Within GGA-PBE, a neutral Al vacancy in ScInAlN3 (space group P3m1) (24-atom cell) (remark: doubtful: the moment doesn't fit the electron count, so bands are partly filled on this k-mesh) is found to have a net spin moment of the cell of 1.551 μB and a largest spin moment on one atom of 0.501 μB.
Within r²SCAN+D4, the Te_I defect in demicheleite-(I) (BiSI) (1 in 8) is found to have a net spin moment of the cell of 1 μB and a largest spin moment on one atom of 0.448 μB.
Within GGA-PBE, the Cu_Mg defect in tetragonal Ga2MgO4 (space group I4_1/amd, tetragonal) (1 in 4) is found to have a net spin moment of the cell of 1 μB and a largest spin moment on one atom of 0.602 μB.
Within GGA-PBE, Al substituting for Ge (site 3 of 3) in Ge3Si3N8 (space group Pm) (16.7% Al) (remark: doubtful: the moment doesn't fit the electron count, so bands are partly filled on this k-mesh) is found to have a net spin moment of the cell of 0.749 μB and a largest spin moment on one atom of 0.160 μB.
Within PBE+D3(BJ), the Sn_Sb defect in rhombohedral SbBr3 (space group R-3, rhombohedral) (1 in 8) is found to have a net spin moment of the cell of 0.996 μB and a largest spin moment on one atom of 0.264 μB.
Within r²SCAN+D3(BJ)-ATM, P substituting for Si in 3C-SiC (space group F-43m) (1 in 27) (remark: doubtful) is found to have a net spin moment of the cell of 0.287 μB and a largest spin moment on one atom of 0.003 μB.
A neutral Cd interstitial in Cd4Te3Se (space group P-43m) (32-atom cell) was studied in vdW-DF-C09 (remark: doubtful), where its net spin moment of the cell equals 0.000 μB.
The V_N^{0} defect (site 2 of 8) in monoclinic SiGe5N8 (space group Pm, monoclinic) (28-atom cell) was studied in GGA-PBEsol, where its net spin moment of the cell equals 1 μB and its largest spin moment on one atom equals 0.072 μB.
Within GGA-PBEsol, the V_As^{0} defect (site 1 of 2) in monoclinic Mg6As2BiSb (space group C2, monoclinic) (30-atom cell) (remark: doubtful: the moment doesn't fit the electron count, so bands are partly filled on this k-mesh) is found to have a net spin moment of the cell of 0.542 μB and a largest spin moment on one atom of 0.108 μB.
Within DFT-LDA, Cl substituting for Se in Li3PSeS3 (space group Cm) (1 in 8) is found to have a net spin moment of the cell of 1 μB and a largest spin moment on one atom of 0.200 μB.
Within r²SCAN+rVV10, the Zn_Ga defect (site 2 of 2) in trigonal Ga2YN3 (space group P3m1, trigonal) (1 in 8) is found to have a net spin moment of the cell of 1 μB and a largest spin moment on one atom of 0.194 μB.
Within GGA-PBE, the V_Si^{0} defect (site 7 of 7) in monoclinic SnGe2Si7 (space group Cm, monoclinic) (30-atom cell) (remark: doubtful) is found to have a net spin moment of the cell of 0.221 μB and a largest spin moment on one atom of 0.016 μB.
Within DFT-LDA, the V_K^{0} defect (10-fold site) in rhombohedral CdK4P2 (space group R-3m, rhombohedral) (28-atom cell) (remark: doubtful: the moment doesn't fit the electron count, so bands are partly filled on this k-mesh) is found to have a net spin moment of the cell of 0.871 μB and a largest spin moment on one atom of 0.051 μB.
The V_Ti^{0} defect in cubic TiCsF3 (space group Pm-3m, cubic) (40-atom cell) was studied in vdW-DF-cx, where its net spin moment of the cell equals 12 μB and its largest spin moment on one atom equals 1.688 μB.
The Ta_W defect (next to 3 Se and 3 Te) in trigonal W2SeTe3 (space group P3m1, trigonal) (25% Ta) was studied in rev-vdW-DF2 (remark: doubtful: the moment doesn't fit the electron count, so bands are partly filled on this k-mesh), where its net spin moment of the cell equals 0.562 μB and its largest spin moment on one atom equals 0.296 μB.
The Mo_Ta defect in trirutile Ta2MgO6 (1 in 8) was studied in PBEsol+U, where its net spin moment of the cell equals 1 μB and its largest spin moment on one atom equals 0.778 μB.
Within DFT-LDA, the V_Zn^{0} defect in cubic ZnMg3O4 (space group Pm-3m, cubic) (32-atom cell) (remark: doubtful) is found to have a net spin moment of the cell of 0.240 μB and a largest spin moment on one atom of 0.013 μB.
A neutral Al-on-N antisite (next to 6 Al) in GaAl2N3 (space group P-3m1) (24-atom cell) was studied in MS2 (remark: doubtful: the moment doesn't fit the electron count, so bands are partly filled on this k-mesh), where its net spin moment of the cell equals 0.625 μB and its largest spin moment on one atom equals 0.125 μB.
The Cl_Se defect in trigonal Se (space group P3_121, trigonal) (3.7% Cl) was studied in PBE+D3(BJ) (remark: doubtful), where its net spin moment of the cell equals 0.174 μB and its largest spin moment on one atom equals 0.022 μB.
The V_Ti^{0} defect in tetragonal TiHfPb2O6 (space group P4mm, tetragonal) (40-atom cell) was studied in r²SCAN+rVV10, where its net spin moment of the cell equals 2 μB and its largest spin moment on one atom equals 0.586 μB.
Within revTPSS, the O_F defect in hexagonal PbFCl (space group P6_3/mmc, hexagonal) (25% O) (remark: doubtful) is found to have a net spin moment of the cell of 0.406 μB and a largest spin moment on one atom of 0.263 μB.
Within DFT-LDA, the Zn_In defect in a sheet of InSe (1 in 24) is found to have a net spin moment of the cell of 1 μB and a largest spin moment on one atom of 0.080 μB.
Within GGA-PBE, a substitutional vanadium impurity at the mercury site (next to 4 Te) in trigonal Hg3STe2 (space group P3m1, trigonal) (1 in 12) (remark: doubtful: the moment doesn't fit the electron count, so bands are partly filled on this k-mesh) is found to have a net spin moment of the cell of 2.692 μB and a largest spin moment on one atom of 2.075 μB.
The Al_As^{0} defect (site 2 of 2) in monoclinic GaAlAsSb (space group Pm, monoclinic) (32-atom cell) was studied in DFT-LDA (remark: doubtful), where its net spin moment of the cell equals 0.316 μB and its largest spin moment on one atom equals 0.019 μB.
Within GGA-PBEsol, Zn substituting for Li in Li2IrReO6 (space group R-3) (12.5% Zn) (remark: doubtful) is found to have a net spin moment of the cell of 0.374 μB and a largest spin moment on one atom of 0.057 μB.
The B_Be defect in hexagonal BeNaSb (space group P6_3/mmc, hexagonal) (under -1.6% of biaxial strain in the (0001) plane, 1 in 8) was studied in GGA-PBEsol (remark: doubtful: the moment doesn't fit the electron count, so bands are partly filled on this k-mesh), where its net spin moment of the cell equals 0.778 μB and its largest spin moment on one atom equals 0.060 μB.
The Ga_Ge defect in rhombohedral SnMg2GeO6 (space group R3, rhombohedral) (1 in 4) was studied in GGA-PBE, where its net spin moment of the cell equals 0.982 μB and its largest spin moment on one atom equals 0.099 μB.
The Be_Li defect in rhombohedral Mn3CdLi2O8 (space group R-3m, rhombohedral) (1 in 4) was studied in GGA-PBE, where its net spin moment of the cell equals 17 μB and its largest spin moment on one atom equals 2.418 μB.
A neutral Ga vacancy in Ga2AlPAs2 (space group I-4m2) (under +2% of biaxial strain in the (001) plane (on the ordered crystal's own axes), 30-atom cell) was studied in r²SCAN (remark: doubtful: the moment doesn't fit the electron count, so bands are partly filled on this k-mesh), where its net spin moment of the cell equals 2.782 μB and its largest spin moment on one atom equals 0.203 μB.
The Se_Cl defect in rhombohedral CaCl2 (space group R-3m, rhombohedral) (1 in 32) was studied in DFT-LDA, where its net spin moment of the cell equals 0.998 μB and its largest spin moment on one atom equals 0.454 μB.
Within r²SCAN, the V_Nb^{0} defect in hexagonal NbLiO2 (space group P6_3/mmc, hexagonal) (32-atom cell) (remark: doubtful: the moment doesn't fit the electron count, so bands are partly filled on this k-mesh) is found to have a net spin moment of the cell of 1.123 μB and a largest spin moment on one atom of 0.147 μB.
The Al_C defect (site 2 of 2) in monoclinic SnC3O8 (space group C2, monoclinic) (1 in 6) was studied in GGA-PBEsol, where its net spin moment of the cell equals 1 μB and its largest spin moment on one atom equals 0.165 μB.